First-principles data

- α-PbO2-type MgH2, (010) surface: r2SCAN IP 6.30 eV
- La2 O7 Ti2 [P2_1], (001) surface: r2SCAN IP 6.72 eV
- rocksalt SnTe [Fm-3m], (100) surface: r2SCAN+rVV10 IP 4.15 eV
- Ca1 H2 [Fm-3m], (111) surface: r2SCAN IP 4.07 eV